Computed values

At the DFT-PBEsol level, a 2-atom Rh cluster on the bare α-Al2O3(0001) surface (most stable configuration found, no reaction with the surface) (remark: the same calculation in r2SCAN+rVV10 missed its lab check; the flat form isn't level) shows a binding energy per atom relative to isolated adatoms (positive = bound) of 0.80 eV, a single-atom removal energy, referenced to an isolated adatom on the surface of 1.61 eV, a formation energy per atom relative to the bulk metal of 3.40 eV and an energy released per atom on forming the adsorbed cluster from free gas-phase atoms (positive if exothermic) of 3.27 eV.

According to r²SCAN+rVV10, the reaction [C2F3O2]* + HfCp(NMe2)3 → NMe2* + [C2F3O2]Hf(C5H5)(NMe2)2* (HfCp(NMe2)3 = (cyclopentadienyl)tris(dimethylamido)hafnium) at a full inhibitor layer of CF3COOH (bound by CF3COOH → C2O2F3* + ½ H2; 6.3 per nm²), less one molecule per cell, on bare Ru(0001) (1.57 nm² cell) (remark: not checked against measurements; from a constrained structure, not a true saddle; the adsorbed precursor is ionized, so this holds only at about one per cell) has an E_a from the adsorbed state of 4.45 eV.

According to r²SCAN ΔSCF, a Zn atom (neighbours O at 1.96, 1.98, 2.06 and 2.06 Å; nearest metal Zn at 3.08 Å; 2.13 Å from the defect) at an O vacancy (charge +2; the missing O was bonded to 1 In, 1 Ga and 2 Zn; nearest metals Zn at 1.7 Å, Zn at 2.1 Å, Ga at 2.3 Å, In at 2.7 Å and Zn at 3.1 Å) in amorphous multicomponent oxide with In, Ga and Zn cations in a mole ratio of 1:1:4 (remark: not checked against measurements; a learned potential made the glass; without the cell's charged background, about 0.2 eV higher per unit of positive charge) has a Zn 2p binding energy relative to the average for zinc in the defect-free film of 0.56 eV.

At the r²SCAN ΔSCF on r²SCAN+rVV10 geometries level, a surface Hf atom (bonded to 6 O, and to I of the adsorbate; 1.5 Å below the adsorbate-free surface's top heavy atom) beside the adsorbed product of the step O-HfI3* + H2O → O-HfI2(OH)* + HI (earlier: HfI4 binds at O-H and loses I as HI) on hydroxylated monoclinic HfO2(-111), with 2.3 terminal OH and 2.3 bridging OH per nm² (coverage 0.76 per nm²) (remark: its lab check passed, but had no case like this; the product may have lower forms; less sure for a transition metal in a compound) shows a Hf 4f7/2 CLS relative to the substrate component of 0.27 eV, a Hf 4f7/2 CLS in the initial-state approximation, relative to the substrate peak of 0.32 eV and a final-state contribution to the Hf 4f7/2 core-level shift relative to the substrate peak of -0.05 eV.

According to DLPNO-CCSD(T)/CBS//B3LYP-D4 plus ωB97M-V/SMD solvation, Si–O bond rupture in Si(OH)3-OH on reaction with HF in aqueous medium (2 additional explicit water molecules, 1 M etchant, associative mechanism) (remark: this method missed its lab check) has a ΔG‡ at 25 °C (maximum rise in G from the reactants or any prior minimum) of 75.4 kJ/mol and a base-10 logarithm of the per-bond Eyring rate in s⁻¹ at 25 °C and an etchant concentration of 1 mol L⁻¹ of -0.4.

According to B2GP-PLYP-D3(BJ)//ωB97X-D3(BJ), the gas-phase dissociation InMe(OSiMe3) → In(OSiMe3) + CH3 (remark: not checked against measurements) has a ΔE_diss(0 K) of 0.45 eV.

According to PW6B95-D3(BJ)//ωB97X-D3(BJ), the pre-reactive complex for the protonolysis reaction SiHCl3 + HN(CH3)2 → SiCl3N(CH3)2 + H2 in the gas phase (singlet state) (remark: not checked against measurements) has a relative enthalpy ΔH at 298 K (isolated reactants taken as zero) of -27.7 kJ/mol.

According to rev-vdW-DF2, the dissociation of adsorbed MoO2Cl2 into adsorbed MoO2Cl and Cl on O-precovered Mo(110) (6.2 O atoms per nm²) (simulation cell of 1.12 nm² in the surface plane) (remark: this method missed its lab check on clean surfaces' barriers; the layer rearranges into a higher form than its reference, and a lower one may exist; no saddle, and the path may rise further) has an apparent activation energy along the proposed path, relative to the reactant in the gas phase of -3.86 eV.

At the DFT-r2SCAN level, an In atom (bonded to 5 O; 2.66 Å from the defect) at interstitial H (charge +1; as a hydroxyl; nearest metals Ga at 2.5 Å, Ga at 2.6 Å, Zn at 2.6 Å, In at 2.7 Å and Ga at 2.9 Å) in underdense amorphous InGaZnO4 of density 5.24 g/cm³ (remark: such values missed their lab check, which had only other elements; a learned potential made the glass; the sign means little, as η is near 1) shows a ¹¹⁵In quadrupole coupling C_Q (eQV_zz/h) of 247 MHz and an EFG tensor asymmetry of 0.98.

According to r²SCAN-D4/SMD//B3LYP-D4, the cleavage of the Y-O bond in Y(OH)2(H2O)-OSi(OH)3 (a model cluster for Y silicate) by aqueous HF (3 additional explicit water molecules, 1 M etchant, pathway in which the metal first binds the incoming group) (remark: this method missed its lab check; includes the metal's uptake of water; the metal may hold too few waters; forms with a further bridge, which can be much lower, were left out) has a ΔG_RC relative to isolated reactants (T = 25 °C) of -75.1 kJ/mol, an activation free energy from the separated reactants to the first transition state (Y–F bond formation) at 25 °C of -54.5 kJ/mol, a relative Gibbs energy of intermediate 1 (bond intact, new group other than H2O on the metal center, 25 °C, separated reactants = 0) of -96.0 kJ/mol, a Gibbs free energy change from the isolated reactants to the second transition state (involving 2 H transfers) at 25 °C of -76.6 kJ/mol, a Gibbs free energy of the second intermediate (bond intact, new non-water ligand on the metal) relative to the separated reactants at 25 °C of -71.6 kJ/mol and a ΔG(TS3, Y–O cleavage) vs. separated reactants at 25 °C of -57.9 kJ/mol.

At the PBE0-D3(BJ)//ωB97X-D3(BJ) level, OH⁻ formation from gaseous GaCl2(OH) by electron-induced ion-pair dissociation, leaving GaCl2⁺ (remark: not checked against measurements) shows a thermochemical threshold E_th(0 K) of 10.66 eV.

At the r²SCAN+rVV10 level, the reaction Si-C + HF → Si-F + H-C of one molecule with one Si-C bond in hydrogenated a-SiCN containing 21 atom % H (Si46N32C26H28 supercell) (attack on Si bonded to 2 N and 2 C, cleaving one 1.91 Å bond to C that carries 1 H and 3 Si, at 84°, 114° and 122° to that bond, site chosen for low product energy) (remark: not checked against measurements; the glass is a bond-switching model; this glass's gap and easiest reactions may be those of defects) shows an encounter complex energy relative to the infinitely separated molecule and glass of -0.68 eV.